First-principles data

With unimolecular rate theory on ωB97M(2)//PBE0-D3(BJ), we obtain for gaseous CHCNH2 (10 Pa in 100 Pa of N2) (remark: the same calculation in ωB97M-V missed its lab check on main-group rates; faster routes may be missing) a log10(k_max / s⁻¹) for total one-step unimolecular decomposition at 100 °C, with k_max an upper bound of -35.1, a log10(k_max / s⁻¹) for total one-step unimolecular decomposition at 200 °C, with k_max an upper bound of -24.6, a log10(k_max / s⁻¹) for total one-step unimolecular decomposition at 300 °C, with k_max an upper bound of -17.9 and a log10(k_max / s⁻¹) for total one-step unimolecular decomposition at 400 °C, with k_max an upper bound of -13.2.
Calculations on Cl adatom overlayer on Ni(111) (lateral cell area: 0.85 nm²) with RPBE//rev-vdW-DF2 (remark: not checked against measurements; lies above a mixture of thinner and denser layers in rev-vdW-DF2) yield a ΔEf per adsorbate at 11.8 nm^-2 vs. Cl₂(g), mean of -0.70 eV.
With r2SCAN+rVV10, we obtain for the etch step (*NH)(*O)2SiF + HF(g) + NH3(g) → (*NH)(*O)SiF2 + *OH + NH3(g) (HF breaking the Si-O back bond, with NH3 as the proton's relay; NH in place of one of the site's O neighbours) on α-cristobalite SiO2(101) with 4.9 single silanols per nm² (1.63 nm² cell) a ΔE_ZPE (separated reactants → separated products) of 0.11 eV.
Calculations on a single B-for-Si substitution 5.0 Å under the mixed Si–Ti termination of TiSi(210) (axes b < c < a) with rev-vdW-DF2 yield a height of B relative to the top atomic plane of the clean surface of -4.97 Å, a B displacement from the ideal lattice site of 0.12 Å, a d_min(B–Si) of 2.18 Å, a d_min(B–Ti) of 2.48 Å, a net Bader charge of B of -1.43 e and a largest host-lattice atomic displacement u_max of 0.17 Å.
With DFT (LDA), we obtain for a perovskite cell of 8 SrTiO₃ units with 3 of its titanium atoms replaced by zirconium (single SQS realization, relaxed to zero stress then held at constant strain, P1 symmetry, a ≤ b ≤ c in the pseudocubic frame, monodomain state at 0 K) (remark: the same calculation in r2SCAN+rVV10 missed its lab check; the cell is polar, so this may be a frozen ferroelectric's response; omits the quantum motion that keeps real SrTiO3 non-polar) a lowest principal value of the static dielectric constant κ of 61.8, an intermediate principal static dielectric constant of 88.6 and a max. principal static k-value of 96.4.
Calculations on CH₃CHOH adsorbed on the Mo(110) surface precovered with 1.8 × 10^14 CH₂CHCHCH₂/cm² (lateral cell area: 1.12 nm²) with rev-vdW-DF2 yield a length of the O–H bond in the adsorbed state of 0.98 Å.
With r2SCAN+rVV10, we obtain for the reaction Si-CH3 + H2 → Si-H + CH4 of one molecule with one Si-CH3 bond in methyl-terminated OSG (SiCOH) with Me/Si ≈ 0.33 (Si₃₀C₁₀O₅₅H₃₀ cell) (in the cleavage product of one 1.84 Å bond selected for a low-lying TS, attacked Si originally coordinated to 3 O and 1 C, departing C to 3 H and 1 Si at 109°, 110° and 115° relative to that bond) (remark: the glass is a bond-switching model) a distance of the molecule's attacking hydrogen atom from the attacked silicon atom of 1.47 Å.
With PBEsol on r2SCAN+rVV10 geometries, we obtain for a free-standing (111) film of 8 cation layers cut from polar orthorhombic (Pca21) ZrO2 (polar axis c, in-plane lattice relaxed, with areas as cut, bare) (remark: not checked against measurements; includes the effect of the field from its faces' net charge) a surface excess energy per unit area relative to the parent crystal, averaged over both sides of 1.353 J m⁻² and a ΔE_tot w.r.t. the bulk P21/c phase of 293.9 meV per cation.
Calculations on Zr(NMe2)4 adsorbed on Si(100)-(2×1), with one F on each dimer atom (adsorbed as the whole molecule, 0.85 per square nanometre) with r2SCAN+rVV10 (remark: not checked against measurements; at best metastable, as a reacted form is lower in r2SCAN+rVV10) yield an adsorption energy E_ads (negative = exothermic) of -1.53 eV.
With DFT (r2SCAN), we obtain for a Si vacancy near the pseudomorphic Si₀.₅Ge₀.₅/Si(001) interface (2.0 Å on the Si side of interface 1, site bonded to 4 Si atoms) (remark: one site in one model; shallow levels aren't counted; a nearby site is lower; a lower state of another sort isn't counted) a q(EF = E_VBM), Si₀.₅Ge₀.₅ of 0.00 e and a stable defect charge state at EF = EC of Si₀.₅Ge₀.₅ of -2 e.
Calculations on CuInPt₂ (P4/mmm) with DFT (r2SCAN) (remark: not checked against measurements) yield an a-axis ρ₀λ figure of merit in the constant-mean-free-path approximation of 18.3 ×10⁻¹⁶ Ω m², a resistivity–mean free path product for transport along c, constant-λ approximation of 11.4 ×10⁻¹⁶ Ω m² and a direction-averaged ρ₀λ product (constant mean free path approximation) of 15.2 ×10⁻¹⁶ Ω m².
Calculations on the (202̄1) twin boundary of MoP with the WC structure with r2SCAN + Landauer transport (remark: this method missed its lab check on pure metals' clean boundaries) yield an area-specific resistance of 1.72 fΩ m², a mean electron reflection probability of 52.2 % and a Landauer G/A of 0.3037 ×10¹⁵ S/m².
Calculations on a C vacancy with N in place of Si beside it near the interface of SiO2 on the polar faces of 4H-SiC (3.8 Å deep in 4H-SiC, interface 1, Si-face (0001) 4H-SiC/SiO₂) with HISS (remark: one site in one model; shallow levels aren't counted; the defect moves or rebonds away from this site; includes a wider rearrangement of the stack; a broken-symmetry spin state) yield a lowest-formation-energy charge state with the Fermi level at the valence band edge of 4H-SiC of 0.00 e and a thermodynamically stable charge state with the Fermi level at the 4H-SiC CBM of -3 e.
With DFT (PBEsol), we obtain for a freestanding [100]-oriented nanowire, 0.45 nm in diameter, of AlCo (Pm3̄m) (periodic Al₂Co₂ cell of 4 atoms, current parallel to the wire, at 300 K) (remark: not checked against measurements) a ballistic conductance for a Fermi level shift of -0.2 eV of 3.17 G₀, a ballistic conductance for a Fermi level shift of -0.1 eV of 2.77 G₀, a ballistic conductance for a Fermi level shift of +0.1 eV of 2.97 G₀ and a ballistic conductance for a Fermi level shift of +0.2 eV of 3.10 G₀.
Calculations on an O atom (neighbours Ga at 1.85 Å (which has 4 O), Ga at 1.89 Å (5 O), Ga at 1.91 Å (3 O); 3.06 Å from the defect) at an O vacancy (charge +1; the missing O was bonded to 3 Ga; nearest metals Ga at 1.8 Å, Ga at 2.1 Å, Ga at 3.0 Å, Ga at 3.2 Å and Ga at 3.3 Å) in amorphous Ga₂O₃ with HSE06 on r2SCAN geometries (remark: not checked against measurements; a learned potential made the glass; this form is never the stable one in HSE06) yield a ¹⁷O Fermi contact term of -65.0 MHz, an oxygen-17 principal hyperfine parameter A of smallest magnitude of -51.5 MHz, a ¹⁷O hyperfine principal value (intermediate in magnitude) of -51.7 MHz and an oxygen-17 principal hyperfine parameter A of largest magnitude of -91.9 MHz.
Calculations on HfCl4 adsorbed on hydrogen-terminated 4H-SiC(0001) surface with one H bonded to each topmost Si (0.98 nm² surface unit cell, gas-phase pressure of 10 Pa) with transition-state theory on optB88-vdW//r2SCAN+rVV10 (remark: not checked against measurements; on the hexagonally stacked one of this polytype's two terraces) yield a base-10 logarithm of the equilibrium fractional coverage of the intact adsorbate at 250 °C, without reactions of -8.8.
With r2SCAN+rVV10, we obtain for a vacuum-separated HfO₂ (201) slab containing 12 cation planes and constructed from the antipolar orthorhombic structure (space group Pbca) (indexing cell: 10.0 × 5.2 × 5.0 Å, adsorbates: none) (remark: the same calculation in HSE06 missed its lab check; the k-mesh can miss a band edge) an IE from the bulk valence band edge (two-face mean) of 6.43 eV.
With r2SCAN+rVV10, we obtain for a capacitor at V = 0 (film: wurtzite Al₀.₆₇Sc₀.₃₃N (0001), both electrodes: TiN (111) with Ti termination) (6-cation-layer monodomain film, minority cations ordered in zigzag chains, sharp interfaces, NaCl-type TiN electrodes strained to the film lattice, layer index increasing in the direction of the polarization) (remark: not checked against measurements; the electrode is strained by up to 5.6%) an average Bader charge of the cations in cation plane 1 of 2.15 e, an average Bader charge of the cations in cation plane 2 of 2.23 e, an average Bader charge of the cations in cation plane 3 of 2.23 e, an average Bader charge of the cations in cation plane 4 of 2.23 e, an average Bader charge of the cations in cation plane 5 of 2.22 e and an average Bader charge of the cations in cation plane 6 of 1.73 e.
Calculations on the chlorine-on-oxygen substitutional defect in amorphous indium-gallium-zinc oxide (In:Ga:Zn molar ratio of 3:2:1) (O site, original bond lengths Ga–O 1.88 Å, Zn–O 1.98 Å, In–O 2.36 and 2.58 Å, EF at the CBM, referenced to ½Cl₂ and ½O₂) with DFT (r2SCAN) (remark: a learned potential made the glass; not checked against measurements; one site in one model; in a larger cell the conduction band may take its electrons; includes a lasting rearrangement of the glass) yield a defect formation energy, q = -1 of 3.03 eV.
With transition-state theory on optB88-vdW//r2SCAN+rVV10, we obtain for the reaction [C2H3O2]* + MoCl5 → Cl* + [C2H3O2]MoCl4* at a full inhibitor layer of acetic acid (bound by AcOH → C2H3O2* + ½ H2; 7.4 per nm²) on clean W(110) surface (1.48 nm² surface unit cell, gas-phase pressure of 10 Pa) (remark: not checked against measurements; each molecule is taken to wait as the bound ion; the adsorbed precursor is ionized, so this holds only at about one per cell; the product can fall back, so it assumes a further step that takes 1 s; with estimated vibrations) a common logarithm of the net per-site reaction rate in s⁻¹ at 250 °C, competition from other reactions ignored of -16.9, a common logarithm of the net per-site reaction rate in s⁻¹ at 400 °C, competition from other reactions ignored of -12.0 and a common logarithm of the net per-site reaction rate in s⁻¹ at 550 °C, competition from other reactions ignored of -11.9.
Calculations on the aqueous conversion of [CaCl(H2O)6]⁺ (pentagonal bipyramidal, singlet) to [CaCl(H2O)5]⁺ (octahedral, singlet) (balanced by liquid water) with LC-ωPBE-D3(BJ)/SMD//B3LYP-D4 with no outer waters (remark: not checked against measurements) yield a standard free energy change ΔG° at 25 °C of -9.2 kJ/mol.
With RPBE on rescaled rev-vdW-DF2 geometries, we obtain for antimony substituting for a single nickel atom 3.8 Å beneath the nickel-terminated (100) surface of delta-Ni₂Si (indices refer to a cell with b < a < c) (remark: the same calculation in rev-vdW-DF2 missed its lab check on pure metals; the clean slab may be magnetic; a host atom moved far off its site; metastable, as a structure with a displaced host atom lies lower) a substitution energy of Sb for Ni (Sb referenced to gas-phase SbH₃ minus 3/2 H₂, Ni to ferromagnetic bulk Ni) of 1.99 eV.
With ωB97M-V//ωB97X-D3(BJ), we obtain for an intermediate in the oxidative addition reaction PtCl₂(CO) + SiH₄ → PtH(SiH₃)Cl₂(CO) in the gas phase (total spin 0, having both the existing and the new bonds) (remark: not checked against measurements) an enthalpy relative to the separated reactants at 298 K of -99.2 kJ/mol.
Calculations on a free-standing (101) film of 4 cation layers cut from anatase (I41/amd) TiO2 (2×1 cell, with 2 H2O taken up on each face per 39 Å² cell) with r2SCAN on r2SCAN+rVV10 geometries (remark: the same calculation in r2SCAN+rVV10 missed its lab check) yield a specific surface energy (mean of both faces, relative to the crystal and free H2O at 0 K) of -0.05 J m⁻² and a reaction energy per H₂O taken up by the bare film (negative if exothermic) of -0.865 eV.
With DFT (r2SCAN), we obtain for an In atom (bonded to 6 O; 2.45 Å from the defect) at an O vacancy holding one H (charge +1; as H on metal; the missing O was bonded to 3 In and 1 Zn; nearest metals In at 1.9 Å, In at 2.5 Å, Zn at 2.6 Å, In at 2.7 Å and In at 3.3 Å) in amorphous In-Ga-Zn-O (In:Ga:Zn = 2:1:1) (remark: such values missed their lab check, which had only other elements; a learned potential made the glass; includes a lasting rearrangement of the glass) a ¹¹⁵In quadrupolar coupling constant C_Q of -278 MHz and an electric-field-gradient (EFG) asymmetry η of 0.72.
Calculations on octafluorocyclobutane adsorbed on bare Pt(111) (adsorbed as the whole molecule, 0.94 per square nanometre) with r2SCAN+rVV10 yield a Bader net charge on the adsorbed molecule or its fragments of -0.06 e and a ΔWF on adsorption of -0.17 eV.
With DFT (r2SCAN), we obtain for body-centered cubic W(100) covered by a thin melt-quenched TiN overlayer (layer atom density 44 per nm², sample mean (N = 2), simulation cell area 161 Å²) (remark: a learned potential made the layer; the bare face reconstructs in this cell) an average W-N bonding distance, added atoms to substrate atoms of 2.17 Å and an average W-Ti bonding distance, added atoms to substrate atoms of 3.02 Å.
With scalar-relativistic r2SCAN, we obtain for the Ne–P pair (neutral atoms, isolated) (lowest electronic state found, head-on collision, vs. center-of-mass energy) (remark: not checked against measurements) an internuclear separation at closest approach for E = 1000 eV of 0.3496 Å and an internuclear separation at closest approach for E = 3000 eV of 0.2146 Å.
Calculations on an O atom (bonded to 3 In at 2.04 to 2.13 Å) in amorphous In-Ga-Zn-O (In:Ga:Zn = 3:1:2) (quenched, defect-free, sample ID 6) with HSE06 on r2SCAN geometries (remark: such values missed their lab check; a learned potential made the glass) yield a nuclear quadrupole coupling constant C_Q of ¹⁷O of 6.38 MHz.
With RPBE//rev-vdW-DF2, we obtain for the reaction Rh(CO)* → Rh* + CO* on Rh(111) precovered with 9.9 AlCl per nm² (lateral cell area: 1.01 nm²) (remark: the layer rearranges into a higher form than its reference, and a lower one may exist; an adsorbed state may be short-lived) an Ea of the reverse step, with the products adsorbed apart as the reference of 0.23 eV.
Calculations on gaseous ZrF(OH)2 (name: fluorodihydroxozirconium) with ωB97X-D3(BJ) yield a stockholder (Hirshfeld) charge on Zr of 0.73 e, a stockholder (Hirshfeld) charge on F of -0.30 e, a Hirshfeld (stockholder) charge on each hydroxo group of -0.21 e, a Hirshfeld spin population on the Zr atom of 0.96, a Hirshfeld spin population on the F atom of 0.01 and a Hirshfeld spin density on each hydroxide ligand of 0.01.
Calculations on substitutional N on the O site in amorphous In-Ga-O (In:Ga = 3:1) (at an O position whose bonds measured 1.81 and 1.99 Å to Ga and 2.10 Å to In before the defect was introduced) with HISS (remark: a learned potential made the glass; not checked against measurements, and a related check on crystals missed; one site in one model; includes a lasting rearrangement of the glass) yield a trap depth Ec − Et (-/+) of 0.75 eV and a trap level Et − Ev (-/+) of 2.46 eV.